Calculated properties

LAK on r²SCAN geometries gives AlSb (F-43m) with O on 6.25% of the Sb sites (1.1×10²¹ cm⁻³) (periodic array of neutral dopants, at the undoped r2SCAN+rVV10 lattice, site symmetry 3m, no spin-orbit coupling) (remark: not checked against measurements) a magnetic moment per dopant of 1 μB, a magnetic moment on O of 0.05 μB and a magnetic moment on O's neighbors of 0.17 μB. TASK on r²SCAN geometries gives MgZnO2:Mo (Pmc2₁, No. 26) with Mo substituting for 3.12% of the Zn (6.6×10²⁰ cm⁻³) (ordered alloy, periodic array of neutral dopants, at the undoped r2SCAN lattice, site symmetry 1, no spin-orbit coupling) (remark: not checked against measurements; another form is close in energy, and other methods may prefer it; its carriers are neither clearly free nor bound) a magnetic moment per dopant of 3.45 μB, a magnetic moment on Mo of 2.71 μB and a magnetic moment on Mo's neighbors of 0.11 μB. TASK on r²SCAN geometries gives ZnO (P63mc) with Mn on 6.25% of the Zn sites (2.6×10²¹ cm⁻³) (periodic array of neutral dopants, at the undoped r2SCAN lattice, no spin-orbit coupling) (remark: not checked against measurements) a magnetic moment per dopant of 5 μB, a magnetic moment on Mn of 4.54 μB and a magnetic moment on Mn's neighbors of 0.11 μB. TASK on r²SCAN geometries gives ZnO (P63mc) with V on 1.39% of the Zn sites (5.9×10²⁰ cm⁻³) (periodic array of neutral dopants, at the undoped r2SCAN lattice, no spin-orbit coupling) (remark: not checked against measurements) a magnetic moment per dopant of 2.09 μB, a magnetic moment on V of 1.97 μB and a magnetic moment on V's neighbors of -0.11 μB.